Calculations on zincblende SiGe with HSE yield a calculated VBM–CBM gap of 1.19 eV. In the lab, Si0.5Ge0.5 (alloy, amorphous) shows an optical gap of 1.43 eV (film, hydrogenated a-Si,Ge:H, about 50 at.% Ge, magnetron sputtered, Tauc plot).